Simulation summary

Task: estimate the PBE0-D3(BJ)/SMD//B3LYP-D4 result for the aqueous cleavage of the Si-As bond of SiH2(OH)-AsH2 (a cluster model of arsenic-doped silicon) by acid hydrolysis with H3O⁺ (3 additional explicit H₂O, etchant at 1 mol L⁻¹, associative reaction path) (remark: this method missed its lab check; the vibrations don't confirm a saddle; probably too high, as the hydronium must stay beside the bond).
Answer: Gibbs free energy of TS3 (Si-As bond cleavage and H transfer) relative to the separated reactants at 25 °C 53.0 kJ mol⁻¹

Q: What does PBE0-D3(BJ)/SMD//B3LYP-D4 give for the aqueous oxidation of the In-As bond of In(OH)2(H2O)-AsH2 (a cluster model of InAs) by H2O2 (4 further explicit waters, etchant at 1 mol/L, multistep oxidation) (remark: this method missed its lab check; the vibrations don't confirm a saddle; includes the metal's uptake of water; the metal may hold too few waters)?
A: The Gibbs free energy change from the isolated reactants to transition state 3 (indium–arsenic bond scission) at 25 °C is -255.6 kJ mol⁻¹.